DFT results

* RbReO4 (I41/a), W substituting for Re, 1 in 8: DFT-PBEsol total spin moment per cell 1 Bohr magnetons, largest local spin magnetic moment μ_spin 0.197 Bohr magnetons
* orthorhombic Rb2CoSe2 (#72), neutral native Co interstitial, 30-atom host supercell: DFT-r2SCAN (remark: not the ground state) total spin moment per cell 19 Bohr magnetons, largest local spin magnetic moment μ_spin 2.443 Bohr magnetons
* monoclinic SrCa2LaIr (#10), Fe on the Ir site, sublattice concentration 1/6: DFT-r2SCAN (remark: doubtful) total spin moment per cell 3.2 Bohr magnetons
* zinc blende GaSb, W on the Ga site, sublattice concentration 1/16: DFT-HSE06 (remark: doubtful: a missing or small moment may come from starting with too little spin, or none) total spin moment per cell 1 Bohr magnetons, largest local spin magnetic moment μ_spin 0.837 Bohr magnetons
* rhombohedral InSbO3 (#160), Pb on the Sb site, sublattice concentration 1/7: r2SCAN+rVV10 total spin moment per cell 1 Bohr magnetons, largest local spin magnetic moment μ_spin 0.136 Bohr magnetons
* tetragonal LiBaOH (#129), Mg on the Li site, sublattice concentration 1/8: r2SCAN+rVV10 (remark: doubtful) total spin moment per cell 0.185 Bohr magnetons, largest local spin magnetic moment μ_spin 0.006 Bohr magnetons
* triclinic CaCrP2O7 (#2), neutral Ca antisite on the Cr site, 44-atom host supercell: r2SCAN+rVV10 (remark: not the ground state) total spin moment per cell 12 Bohr magnetons, largest local spin magnetic moment μ_spin 3.307 Bohr magnetons
* In5Ga3Te4Se4 (P3m1), As substituting for Se (site 2 of 4), 1 in 12: r2SCAN+D3(BJ)-ATM (remark: doubtful: the moment doesn't fit the electron count, so bands are partly filled on this k-mesh) total spin moment per cell 0.556 Bohr magnetons, largest local spin magnetic moment μ_spin 0.125 Bohr magnetons
* rhombohedral LaFeAl2O6 (#146), F on the O site (site 1 of 2), 16.7% F-doped: DFT-r2SCAN (remark: not the ground state) total spin moment per cell 4 Bohr magnetons, largest local spin magnetic moment μ_spin 3.456 Bohr magnetons
* RbAgO2 (Cmcm), Cl substituting for O, 1 in 16: DFT-PBEsol total spin moment per cell 1 Bohr magnetons, largest local spin magnetic moment μ_spin 0.340 Bohr magnetons
* cubic Mn2CoGe (#216), Si on the Ge site, sublattice concentration 1/8: DFT-PBEsol (remark: doubtful: a reported test of magnetic order or of stability may not show what is said of it) total spin moment per cell 24 Bohr magnetons, largest local spin magnetic moment μ_spin 2.781 Bohr magnetons
* hexagonal Mo3VS6Se2 (#187), neutral interstitial H, 36-atom host supercell: DFT-r2SCAN total spin moment per cell 2 Bohr magnetons, largest local spin magnetic moment μ_spin 0.565 Bohr magnetons
* monoclinic MnSb4Se7 (#12), neutral Sb-site vacancy (7-fold site), 36-atom host supercell: DFT-r2SCAN (remark: not the ground state) total spin moment per cell 12 Bohr magnetons, largest local spin magnetic moment μ_spin 4.252 Bohr magnetons
* InCrS3, Cl on the S site (next to 1 Cr and 2 In) in a sheet, sublattice concentration 1/12: vdW-DF-C09 total spin moment per cell 13 Bohr magnetons, largest local spin magnetic moment μ_spin 3.609 Bohr magnetons
* tetragonal zircon BiVO4 (#141), Co on the vanadium site, sublattice concentration 1/6: DFT-PBEsol (remark: doubtful: the moment doesn't fit the electron count, so bands are partly filled on this k-mesh) total spin moment per cell 3.333 Bohr magnetons, largest local spin magnetic moment μ_spin 1.923 Bohr magnetons
* triclinic MgCd2Sn3O6 (#1), N on the O site (next to 2 Cd and 2 Sn), sublattice concentration 1/12: rVV10 (remark: doubtful: it relaxed to a cell whose proportions differ from the given one's by over 8%) total spin moment per cell 0.556 Bohr magnetons, largest local spin magnetic moment μ_spin 0.185 Bohr magnetons
* monoclinic LuVO4 (#15), Te on the vanadium site, sublattice concentration 1/4: DFT-r2SCAN total spin moment per cell 1 Bohr magnetons, largest local spin magnetic moment μ_spin 0.209 Bohr magnetons
* Ca2MnSbO6 (P21/m), Co substituting for Mn, 1 in 4: r2SCAN-L (remark: not the ground state) total spin moment per cell 14 Bohr magnetons, largest local spin magnetic moment μ_spin 3.476 Bohr magnetons
* monoclinic Ca2CrNbO6 (#14), neutral Nb antisite on the Ca site, 40-atom host supercell: SOGGA (remark: not the ground state; doubtful: the moment doesn't fit the electron count, so bands are partly filled on this k-mesh) total spin moment per cell 12.83 Bohr magnetons, largest local spin magnetic moment μ_spin 2.698 Bohr magnetons
* ferroelectric LiNbO3 (#161), Rh on the Li site, sublattice concentration 1/14: DFT-PBEsol total spin moment per cell 2 Bohr magnetons, largest local spin magnetic moment μ_spin 1.297 Bohr magnetons
* rutile-type NiF2, Cl on the F site, sublattice concentration 1/16: LDA+U total spin moment per cell 0.000 Bohr magnetons, largest local spin magnetic moment μ_spin 1.833 Bohr magnetons
* elpasolite Cs2NaUCl6, Br on the Cl site, sublattice concentration 1/18: BLYP+U total spin moment per cell 9 Bohr magnetons, largest local spin magnetic moment μ_spin 2.983 Bohr magnetons
* tetragonal In4As3Sb (#121), Sn on the As site (site 2 of 2), sublattice concentration 1/12: DFT-HSE06 (remark: doubtful) total spin moment per cell 1 Bohr magnetons
* trigonal SnGe4Si7 (#156), neutral Si-site vacancy (site 2 of 7), 36-atom host supercell: mBEEF (remark: doubtful: the moment doesn't fit the electron count, so bands are partly filled on this k-mesh) total spin moment per cell 0.645 Bohr magnetons, largest local spin magnetic moment μ_spin 0.163 Bohr magnetons
* fergusonite LaNbO4 (C2/c), Na substituting for La, 1 in 4: DFT-r2SCAN total spin moment per cell 2 Bohr magnetons, largest local spin magnetic moment μ_spin 0.281 Bohr magnetons
* triclinic NbSe2Cl2 (#2), Ti on the Nb site, sublattice concentration 1/6: PBEsol+SOC total spin moment per cell 0.997 Bohr magnetons, largest local spin magnetic moment μ_spin 0.401 Bohr magnetons, magnitude of the largest atomic orbital magnetic moment 0.004 Bohr magnetons
* rhombohedral Rb5AgAs2 (#166), Sn on the As site, sublattice concentration 1/8: DFT-PBEsol total spin moment per cell 1 Bohr magnetons, largest local spin magnetic moment μ_spin 0.179 Bohr magnetons
* monoclinic Sc5NCl8 (#12), neutral Sc-site vacancy (6-fold site), 28-atom host supercell: DFT-PBEsol (remark: doubtful: the moment doesn't fit the electron count, so bands are partly filled on this k-mesh) total spin moment per cell 0.619 Bohr magnetons, largest local spin magnetic moment μ_spin 0.049 Bohr magnetons
* Na2GeS3 (P21/c), Ga substituting for Ge, 25% Ga: DFT-r2SCAN total spin moment per cell 0.944 Bohr magnetons, largest local spin magnetic moment μ_spin 0.309 Bohr magnetons
* ZrGa2-type TiAl2, vanadium on the Al site (site 1 of 3), sublattice concentration 1/24: DFT-HSE06 (remark: doubtful) total spin moment per cell 1.659 Bohr magnetons
* Cu2CdSnTe4 (I-42m), Co substituting for Cu, 1 in 8: DFT-PBEsol (remark: doubtful: the moment doesn't fit the electron count, so bands are partly filled on this k-mesh) total spin moment per cell 2.132 Bohr magnetons, largest local spin magnetic moment μ_spin 1.600 Bohr magnetons
* KReO4 (I41/a), neutral Re vacancy, 24-atom cell: DFT-r2SCAN total spin moment per cell 3 Bohr magnetons, largest local spin magnetic moment μ_spin 0.562 Bohr magnetons